First-principles data

When Zr3Nb2BeGe3 (space group P63/mcm) is calculated with a learned potential, which relaxed it where DFT didn't, the average atomic volume at the MLIP-relaxed geometry is 16.87 A^3/atom, the ΔE$_{f}$ (MLIP-only relaxation) is -0.705 eV atom⁻¹ and the MLIP E$_{hull}$ (MLIP-relaxed structure) is 28 meV/atom.
We ran the learned potential PET-MAD, at its own relaxed structure and not DFT's on Bi$_{2}$O$_{6}$Zn (space group #136) and found that its average atomic volume at the MLIP-relaxed geometry is 12.79 A^3/atom, its ΔE$_{f}$ (MLIP-only relaxation) is -1.053 eV atom⁻¹ and its MLIP E$_{hull}$ (MLIP-relaxed structure) is 51 meV/atom.
We ran a learned potential, which relaxed it where DFT didn't on Ba$_{3}$F$_{18}$Ti$_{4}$ (space group #146) and found that its average atomic volume at the MLIP-relaxed geometry is 15.11 A^3/atom, its ΔE$_{f}$ (MLIP-only relaxation) is -3.788 eV atom⁻¹ and its MLIP E$_{hull}$ (MLIP-relaxed structure) is 14 meV/atom.
We ran the learned potential PET-MAD, at its own relaxed structure and not DFT's on B$_{4}$NaPd$_{4}$ (space group #87) and found that its average atomic volume at the MLIP-relaxed geometry is 12.86 A^3/atom, its ΔE$_{f}$ (MLIP-only relaxation) is -0.057 eV atom⁻¹ and its MLIP E$_{hull}$ (MLIP-relaxed structure) is 194 meV/atom.
We ran the learned potential PET-MAD, at its own relaxed structure and not DFT's on BeNb$_{2}$O$_{4}$ (space group #160) and found that its average atomic volume at the MLIP-relaxed geometry is 10.47 A^3/atom, its ΔE$_{f}$ (MLIP-only relaxation) is -2.627 eV atom⁻¹ and its MLIP E$_{hull}$ (MLIP-relaxed structure) is 53 meV/atom.
When Ge$_{2}$Mn$_{2}$Ni (space group #11) is calculated with a learned potential, which relaxed it where DFT didn't, the average atomic volume at the MLIP-relaxed geometry is 13.86 A^3/atom, the ΔE$_{f}$ (MLIP-only relaxation) is -0.174 eV atom⁻¹ and the MLIP E$_{hull}$ (MLIP-relaxed structure) is 82 meV/atom.
We ran a learned potential, which relaxed it where DFT didn't on Li$_{3}$S$_{4}$Sb (space group #122) and found that its average atomic volume at the MLIP-relaxed geometry is 20.63 A^3/atom, its ΔE$_{f}$ (MLIP-only relaxation) is -0.897 eV atom⁻¹ and its MLIP E$_{hull}$ (MLIP-relaxed structure) is 125 meV/atom.
When BeCl$_{2}$ (space group #115) is calculated with the learned potential PET-MAD, at its own relaxed structure and not DFT's, the average atomic volume at the MLIP-relaxed geometry is 32.21 A^3/atom, the ΔE$_{f}$ (MLIP-only relaxation) is -1.630 eV atom⁻¹ and the MLIP E$_{hull}$ (MLIP-relaxed structure) is 22 meV/atom.
When Ag$_{2}$O$_{5}$Sr$_{2}$ (space group #84) is calculated with a learned potential, which relaxed it where DFT didn't, the average atomic volume at the MLIP-relaxed geometry is 14.69 A^3/atom, the ΔE$_{f}$ (MLIP-only relaxation) is -1.400 eV atom⁻¹ and the MLIP E$_{hull}$ (MLIP-relaxed structure) is 113 meV/atom.
We ran the learned potential PET-OMATPES, at its own relaxed structure and not DFT's on HKMn$_{2}$S$_{2}$ (space group #123) and found that its average atomic volume at the MLIP-relaxed geometry is 18.68 A^3/atom, its ΔE$_{f}$ (MLIP-only relaxation) is -0.900 eV atom⁻¹ and its MLIP E$_{hull}$ (MLIP-relaxed structure) is 78 meV/atom.
When Ag$_{3}$F$_{14}$Ti$_{2}$ (space group #12) is calculated with the learned potential PET-MAD, at its own relaxed structure and not DFT's, the average atomic volume at the MLIP-relaxed geometry is 18.06 A^3/atom, the ΔE$_{f}$ (MLIP-only relaxation) is -2.493 eV atom⁻¹ and the MLIP E$_{hull}$ (MLIP-relaxed structure) is 34 meV/atom.
When Hf$_{5}$S$_{12}$Sn$_{2}$ (space group #12) is calculated with the learned potential PET-MAD, at its own relaxed structure and not DFT's, the average atomic volume at the MLIP-relaxed geometry is 25.27 A^3/atom, the ΔE$_{f}$ (MLIP-only relaxation) is -1.514 eV atom⁻¹ and the MLIP E$_{hull}$ (MLIP-relaxed structure) is 18 meV/atom.